First-principles data

Crystal, Space group, System, Functional, Remark, Result
AlNbCSi, R3m, "neutral antisite Al on the Si sublattice (AlSi), 28-atom cell, μ_i = μ_i(pure element)", LDA, doubtful: it includes the strain energy of another functional's geometry, formation enthalpy 0.0 eV
HfZrN2, P4/mmm, "B at the N position (BN) (next to 2 Hf and 4 Zr), substituted fraction x = 1/16", r2SCAN+rVV10, doubtful: it includes the strain energy of another functional's geometry, ΔE_sub 2.3 eV